Simulation summary

monoclinic praseodymium tin telluride Pr3SnTe2 (C2/c, #15) was studied in r2SCAN+rVV10, where its K0 equals 58 GPa.
Within r2SCAN, hexagonal Sm7Rh3 intermetallic (P63mc, #186) is found to have a K0 of 53 GPa.
Within r2SCAN, orthorhombic lithium gold germanide Li5Au6Ge (Immm, #71) is found to have a K0 of 74 GPa.
Within r2SCAN, MnPd2 (Pnma) is found to have a K0 of 154 GPa.
orthorhombic La2Au intermetallic (Pnma, #62) was studied in r2SCAN+D4, where its K0 equals 46 GPa.
Fe3AlSi2 (P-3m1) was studied in r2SCAN, where its K0 equals 252 GPa.
tetragonal cesium azide (I4/mcm, #140) was studied in r2SCAN, where its K0 equals 18 GPa. Experimentally, it has a bulk modulus of 18 GPa.
trigonal lithium titanium chloride Li2TiCl6 (P-31m, #162) was studied in r2SCAN+rVV10, where its K0 equals 19 GPa.